First-principles data

Ir2Pt [I4/mmm], (100) surface, 8.2 Å film by MS-B86bl => vacuum work function 5.04 eV
La1 Rh4 Sn6(001) slab [I$\bar{4}$2m], 14.4 Å slab by HSE06 => vacuum work function 4.69 eV
Ir1 Ru1(10$\bar{1}$0) slab [P$\bar{3}$m1], 9.4 Å slab by r²SCAN+rVV10 => vacuum work function 5.22 eV
Rh3 Si1 Y2(10$\bar{1}$0) slab [P6$_3$/mmc], 9.5 Å slab by PBEsol => vacuum work function 3.30 eV
Cu8 Pd1(100) slab [I4/mmm], 15.3 Å slab by HSE06 => vacuum work function 4.23 eV
ordered Mg$_{0.2}$Zn$_{0.8}$Sc(101) slab [P4/mmm], 9.7 Å slab by BEEF-vdW => vacuum work function 3.75 eV
Fe4 Si2 Y1(100) slab [P4$_2$/mnm], 3.5 Å slab by HISS (remark: doubtful) => vacuum work function 4.41 eV
Sn1 Sr2(001) slab [Pnma], 5.0 Å slab by PBEsol => vacuum work function 2.09 eV
Cu1 In1 Mg1 Ti1, thin (110)-oriented layer, approximately 11 Å thick, with Al on the outermost In sites by PBEsol => vacuum work function 4.03 eV
Al4 Ir3 Pt1(110) slab [P4/mmm], 8.2 Å slab by HSE06 => vacuum work function 5.05 eV
In1 Pt2 Sc1(110) slab [P4/mmm], 12.1 Å slab by r2SCAN => vacuum work function 4.27 eV
Br1 Cu1 O2, thin (11$\bar{2}$0)-oriented layer, thickness ≈ 9 Å, indices referred to the ordered cell, Ag substituted for the outermost Cu by BLYP => vacuum work function 5.21 eV
Ir1 La1(10$\bar{1}$0) slab [P6$_3$/mmc], 11.5 Å slab by vdW-DF-cx => vacuum work function 1.80 eV
Al2 Cu1 Ni2 Ti1(010) slab [Amm2], 8.5 Å slab by MVS => vacuum work function 4.51 eV
Mg4PtCu [I422], (100) surface, 9.6 Å film by HSE06 => vacuum work function 3.28 eV
Ni4 Pt5(100) slab [C2/m], 8.0 Å slab by r²SCAN+rVV10 => vacuum work function 4.67 eV